Calculated properties

Formula	Space group	Case	Method	Remark	Result
amorphous In-Zn oxide (In:Zn = 1:3)	-	O atom (bonded to 2 In and 2 Zn; 3.07 Å from the defect) at an O vacancy holding two H (charge +2; as one H on metal and a hydroxyl; the missing O was bonded to 1 In and 3 Zn; nearest metals Zn at 2.0 Å, Zn at 2.3 Å, Zn at 2.4 Å, In at 2.4 Å and Zn at 3.2 Å)	HSE06 on r2SCAN geometries	such values missed their lab check; a learned potential made the glass; the sign means little, as η is near 1	¹⁷O NMR quadrupolar coupling parameter C_Q 3.70 MHz
tantalum trialuminide (Al3Ta)	#139	vacant tantalum site (Va_Ta), TiAl3 prototype, Pearson symbol tI8	RPBE + dilute-defect thermodynamics	not checked against measurements	low-temperature effective formation energy at exact stoichiometry 1.15 eV
gaseous Al(OSiH2OSiH2OSiH2OSiH2OCH(CH3)2)(CH3)2	-	-	ωB97X-D3(BJ)	-	electric dipole moment 4.91 D
one Cu atom on free-standing pristine graphene, at 6% biaxial tension	-	-	HSE06+rVV10 on r2SCAN+rVV10 geometries	the same calculation in r2SCAN+rVV10 missed its lab check	depth of the deepest binding site below the free-atom energy (positive if bound) 0.49 eV; energy at the top of the pass-through barrier, relative to the atom far from the sheet 4.20 eV
a-InGaZnO4 (cooling rate 270 K/ps)	-	O atom (of a hydroxyl; neighbours Zn at 2.03 Å (which has 4 O), In at 2.21 Å (6 O), In at 2.62 Å (6 O); H at 0.978 Å; 0.98 Å from the defect) at an O vacancy holding two H (charge +2; as one H on metal and a hydroxyl; the missing O was bonded to 1 In, 1 Ga and 2 Zn; nearest metals Ga at 1.8 Å, Zn at 2.1 Å, In at 2.3 Å, Zn at 2.5 Å and Zn at 3.3 Å)	r2SCAN ΔSCF	a learned potential made the glass; without the cell's charged background, about 0.2 eV higher per unit of positive charge	O 1s binding energy relative to the average for oxygen in the defect-free film 0.81 eV
5-atom Mo cluster supported on α-cristobalite SiO2(101) with a single-silanol density of 4.9 nm⁻²	-	most stable cluster geometry obtained, surface reaction not included	r2SCAN+rVV10	this method missed its lab check; may include a change of the surface itself; rests on an intact structure that is metastable against reacting with the surface	cluster binding energy per atom vs. separated adatoms on the surface (positive = bound) 2.39 eV; energy required to detach a single atom from the cluster onto the bare surface as an isolated adatom 3.42 eV; E/atom above the bulk metal 3.22 eV; binding energy per atom relative to free atoms (positive = bound) 2.77 eV; splitting energy into 3-atom + 2-atom adsorbed clusters 4.41 eV
Ba-substituted perovskite SrTiO3 (4 Ba on Sr sites per 8 formula units)	-	one quasi-random cell, (001) film at +3% biaxial strain, space group Ama2	r2SCAN+rVV10	not checked against measurements; for one orientation of the dopants	O weight at the valence band maximum (VBM) 0.99; fractional contribution of titanium to the conduction band edge 0.91; fractional contribution of oxygen to the conduction band edge 0.07
titanium trialuminide (TiAl3)	#139	C_i diffusion, fast-diffusion direction, little anisotropy, CH4/H2 atmosphere at 1 bar per gas, dilute-limit model excluding compound formation	r2SCAN + harmonic transition-state theory	not checked against measurements	common logarithm of the permeability coefficient in atoms per metre per second at 100 °C -19.2; common logarithm of the permeability coefficient in atoms per metre per second at 400 °C 1.8
O2(a) → 2 O(a), CoSi(100), Co/Si termination	-	-	rev-vdW-DF2	not checked against measurements	reaction energy for separately adsorbed reactants and products -3.42 eV
LaCp3 adsorbed on hydroxylated α-Al2O3(0001), with 15.3 bridging OH per nm²	-	intact molecule, surface coverage 0.73 nm^-2	r2SCAN+rVV10	-	adsorption-induced deformation energy of the surface 0.15 eV; deformation energy of the adsorbate 0.37 eV; interaction energy of the deformed adsorbate and surface -1.73 eV; dispersion component of the adsorption energy from the nonlocal correlation functional -0.76 eV
Si0.5Ge0.5(100) surface with OH on the Si atom and H on the Ge atom of every dimer, on alternating sides of the dimer row	-	etch step (*Ge)(*GeH)(*Si)Si(OH) + H2O(g) + H2O(g) → (*Ge)(*GeH)Si(OH)2 + *SiH + H2O(g) (H2O breaking the Si-Si back bond, with a second H2O as the proton's relay), initial d(Si–O) = 1.66 Å, d(Si–Si) = 2.36 Å, d(Si–Ge) = 2.40 and 2.47 Å at the reacting Si, 2.36 Å bond cleaved, 1.22 nm² supercell	HSE06-D3(BJ)//r2SCAN+rVV10	not checked against measurements; one random arrangement of the alloy	coadsorption energy E_coads of both reactant molecules (negative = bound) -1.28 eV; energy of the separated products relative to the separated reactants -0.41 eV; overall reaction energy at the best site identified (reactants and products both separated) -0.50 eV; ΔE (separated reactants → adsorbed products) -0.89 eV; energy required to desorb the volatile reaction product 0.48 eV
gaseous SBr	-	name: sulfur monobromide	r2SCAN-D4//ωB97X-D3(BJ)	-	adiabatic ionization potential 9.24 eV
reaction HF + Si(OH)2(OSiH3)(CH2CH2CH2NH2) → SiF(OH)2(CH2CH2CH2NH2) + SiH3(OH) in aqueous solution	-	un-ionized molecules at 1 M in pure water, without explicit solvation	LC-ωPBE-D3(BJ)/SMD//B3LYP-D4	checked against only a few measurements; the continuum hydrates HF too weakly	ΔG of reaction (25 °C) -24.5 kJ/mol
F-43m SiGe host with antimony incorporated at 3.12% of the germanium lattice positions (7.3×10²⁰ cm⁻³)	-	ordered alloy, neutral dopants in a periodic supercell, undoped r2SCAN lattice parameters, without SOC	LAK on r2SCAN geometries	the same calculation in HSE06 missed its lab check	Fermi level relative to the valence band maximum 1.317 eV; electron Drude effective mass 0.378 m_e; Drude plasma frequency 1.63 eV
gas-phase reaction [Mg(iPr)2]2 → 2 Mg(iPr)2	-	-	a collision-limit estimate on ωB97M-V//PBE0-D3(BJ)	not checked against measurements	upper bound on log10(k∞/s⁻¹) at 200 °C 7.6; upper bound on log10(k∞/s⁻¹) at 300 °C 9.8; upper bound on log10(k∞/s⁻¹) at 400 °C 11.3
gaseous FeI(CO)4	-	name: tetracarbonyliodoiron	ωB97M-V//ωB97X-D3(BJ)	not checked against measurements; the double hybrid and the other functionals disagree; probably a little low, as the bonds to iodine come out too short	EA_vert 1.80 eV; E(neutral) − E(anion) at the anion's equilibrium geometry 3.32 eV